formula & space group & functional & magnetic moment [μB/atom] \\
\hline
low-temperature 2H-BaMnO$_{3}$ & - & r2SCAN+U & 0.00 \\
VSe$_{2}$F$_{5}$ & P-1 & r2SCAN+U+rVV10 & 0.00 \\